Computed values

Q: What does LDA give for ZnFeIr2 [Fm-3m]?
A: The density of states within about 0.2 eV of the Fermi energy is 0.654 states/eV per atom, the average band velocity magnitude at EF is 3.529 10⁵ m/s, the spin polarisation in the vicinity of the Fermi level is 49.55 % and the max. atomic spin moment ms is 2.958 μ_B.

Task: estimate the r2SCAN result for YRu2Li3 [P6/mmm].
Answer: density ρ 5.283 g/cm3, mean nearest-neighbour distance 2.617 Å, unit-cell edge length a 4.935 Å, c-axis lattice parameter 4.647 Å and average Li-site bond length (8 nearest neighbors) 2.597 Å